Simulation summary

crystal	case	theory	shortest bond from adsorbate O to surface Ga [Å]	largest change in O-H bond length on adsorption [Å]
adsorbed OH on clean GaP(110)	not dissociated, surface concentration 0.80E14 cm-2	r2SCAN+rVV10	1.80	-0.009